[rev-vdW-DF2//r2SCAN+rVV10] clean bixbyite Y2O3(111), ligand transfer O* + SO2Cl2 → O-SO2Cl* + Cl*, which hands Cl to a top Y atom (originally bonded to 5 O), 1.94 nm² cell (remark: not checked against measurements; a barrierless path may exist; a higher saddle may lie on the way; the saddle covers only a later part of the step): ΔE‡ relative to the adsorbed state = 0.29 eV, E_TS relative to the separated reactants = -0.59 eV, overall activation energy, taken as the largest climb from any state to a later one = 0.29 eV